Simulation summary

When titanium-site antimony in 1T-titanium(IV) sulfide in P-3m1 (1 in every 9 substituted) is calculated with LDA (remark: doubtful: it includes the strain energy of another functional's geometry), the substitution energy E_sub is 4.01 eV.
When Ta5Ru in P4/mmm is calculated with PBEsol+DMFT, the largest lasting magnetic moment of any d shell in the paramagnetic regime is 0.000 μB, the largest instantaneous d-electron local moment is 1.508 μB and the quasiparticle mass enhancement is 1.015.
When ScCo2BSi in I4mm is calculated with vdW-DF2, the density of states within about 0.2 eV of the Fermi energy is 0.399 states/eV per atom.
We ran sX-LDA on HfNH in F-43m and found that its theoretical bandgap is 2.51 eV.
We ran PET-OMat-S (machine-learned potential) on Nb3V3IrAu in R3 and found that its G_VRH is 76.35 GPa, its E_Hill is 202.7 GPa, its ω_max(Γ) of the simulation cell is 305.4 cm-1, its E_mix (ref. V6IrAu and Nb6IrAu, both Pm-3) is 52.90 meV/atom, its Poisson's ratio (Hill) is 0.327 and its polycrystalline longitudinal sound velocity is 5.269 km/s.
We ran r2SCAN+rVV10 on a neutral Si vacancy (next to 2 C) in Si2C in I-4m2 (54-atom cell, Si-rich) (remark: doubtful) and found that its energy of formation is -0.16 eV.
We ran HSE06 on an ilmenite-type zinc metasilicate(11-20) slab (film 7.1 angstroms in thickness) and found that its theoretical Eg^dir is 4.704 eV.
When the (10-10) surface of ScPd2Sn in P63/mmc (11.6 Å film) is calculated with MS0, the work function φ is 3.80 eV.
When lutetium-site hafnium in LuPdSn in P31m (1 in every 9 substituted) is calculated with PBEsol, the density of states within about 0.4 eV of the Fermi energy is 0.351 states/eV per atom.
We ran r2SCAN+SOC on a HfNb2N(101) slab in P4/nmm (film 9.3 angstroms in thickness) and found that its density of states within about 0.2 eV of the Fermi energy is 0.819 states/eV per atom.
When a neutral vacancy on the tellurium sublattice (site 1 of 2) in Y8ZnTe4Se3 in R-3m (pure-element reservoirs, 32-atom supercell) is calculated with GAM (remark: doubtful: it includes the strain energy of another functional's geometry), the energy of formation is 2.73 eV.
We ran PBEsol on a Fe5Ni7(100) slab in C2/m (film 15.8 angstroms in thickness) and found that its work function φ is 4.75 eV.
When a neutral Pt-on-Ca antisite in CaPt4Al6 in P-6m2 (66-atom cell) is calculated with r2SCAN, the density of states within about 0.4 eV of the Fermi energy is 0.361 states/eV per atom.
We ran r2SCAN on silicon-site antimony (site 4 of 4) in Co5Ni3Si4 in Pm (1 in every 8 substituted) and found that its density of states within about 0.4 eV of the Fermi energy is 0.760 states/eV per atom.
When arsenic-site sulfur (site 4 of 4) in ordered AlAs0.75Sb0.25 in Cm (doped with 16.7% sulfur) is calculated with r2SCAN, the a is 13.34 angstrom, the lattice constant b is 8.112 angstrom, the cell length c is 9.822 angstrom, the ⟨dNN⟩ (dopant site, 4-fold coordination) is 2.493 angstrom and the ΔV_atom/V_atom is -0.703 %.
We ran HISS on antiperovskite Sm3AlC and found that its density of states within about 0.4 eV of the Fermi energy is 0.399 states/eV per atom, its spin polarization around the Fermi energy is -18.23 % and its largest single-site spin moment (m_max) is 4.975 μB.
When a neutral tellurium-on-bismuth antisite in Y4BiTe3 in Cmmm (pure-element reservoirs, 32-atom supercell) is calculated with HSE06 (remark: doubtful: it includes the strain energy of another functional's geometry), the energy of formation is -0.57 eV.
We ran LDA on a BaMg2O3(100) slab in Immm (film 7.1 angstroms in thickness) and found that its EA is 2.20 eV.
When a thin film exposing the (110) face of IrCu (thickness ≈ 8 Å, indexed as {110} in the underlying tetragonal cell, Ag substituted for the outermost Cu) is calculated with OFR2, the density of states within about 0.2 eV of the Fermi energy is 1.074 states/eV per atom.
We ran optB86b-vdW on vanadium-site hafnium in vanadium aluminium carbide MAX phase in P63/mmc (1 in every 16 substituted) and found that its density of states within about 0.4 eV of the Fermi energy is 0.551 states/eV per atom.
When selenium-site arsenic in Hg3ZnS2Se2 in Pmm2 (1 in every 8 substituted) is calculated with LDA, the substitution energy E_sub is 1.30 eV.
When a Mn3Fe4(11-20) slab in R3m (film 6.1 angstroms in thickness) is calculated with PBEsol (remark: not the ground state; doubtful), the density of states within about 0.2 eV of the Fermi energy is 1.312 states/eV per atom, the spin polarization around the Fermi energy is 3.35 % and the largest single-site spin moment (m_max) is 2.825 μB.
When a BaV2CoO8(10-10) slab in P-3 (film 13.4 angstroms in thickness) is calculated with HSE06 (remark: doubtful: this k-mesh is coarse for a metal), the EA is 5.93 eV.
When a neutral Se vacancy (site 1 of 3) in a sheet of WMoSSe3 (36-atom cell, from the pure elements) is calculated with PET-OMAD-S+D3(BJ) (machine-learned potential), the energy of formation is 2.69 eV.